Computed values

Mg2FeRh4Sn in P4/mmm
functional: DFT (r2SCAN)
worst-axis resistivity scaling figure of merit ρ0 × λ: 21.7 ×10⁻¹⁶ Ω m²
charge-current spin polarization Pj: 37 %

Li3Cu4Ga2 in P-3m1
functional: DFT (r2SCAN)
worst-axis resistivity scaling figure of merit ρ0 × λ: 12.7 ×10⁻¹⁶ Ω m²

Ca3PtZn8 in R-3m
functional: DFT (r2SCAN)
worst-axis resistivity scaling figure of merit ρ0 × λ: 15.1 ×10⁻¹⁶ Ω m²

La5Ge2Bi in I4/mcm
functional: DFT (r2SCAN)
worst-axis resistivity scaling figure of merit ρ0 × λ: 57.5 ×10⁻¹⁶ Ω m²
charge-current spin polarization Pj: 28 %

Sc6PdZn3 in P2_1/m
functional: DFT (r2SCAN)
worst-axis resistivity scaling figure of merit ρ0 × λ: 42.7 ×10⁻¹⁶ Ω m²
charge-current spin polarization Pj: -12 %

CaPt7Bi2P2 in I4/mmm
functional: DFT (r2SCAN)
worst-axis resistivity scaling figure of merit ρ0 × λ: 24.3 ×10⁻¹⁶ Ω m²

Ca2AgAu2Zn in Ibam
functional: DFT (r2SCAN)
worst-axis resistivity scaling figure of merit ρ0 × λ: 29.8 ×10⁻¹⁶ Ω m²

TmNiB4 in Pbam
functional: DFT (r2SCAN)
worst-axis resistivity scaling figure of merit ρ0 × λ: 34.6 ×10⁻¹⁶ Ω m²

Sc4NbRu5 in P4/mmm
functional: DFT (r2SCAN)
worst-axis resistivity scaling figure of merit ρ0 × λ: 14.4 ×10⁻¹⁶ Ω m²

Ca2Ni2Ga in Immm
functional: DFT (r2SCAN)
worst-axis resistivity scaling figure of merit ρ0 × λ: 35.4 ×10⁻¹⁶ Ω m²

CoNi14Pd in Amm2
functional: DFT (r2SCAN)
worst-axis resistivity scaling figure of merit ρ0 × λ: 9.15 ×10⁻¹⁶ Ω m²
charge-current spin polarization Pj: 64 %

Rh2Pt2Cu in C2/m
functional: DFT (r2SCAN)
worst-axis resistivity scaling figure of merit ρ0 × λ: 9.49 ×10⁻¹⁶ Ω m²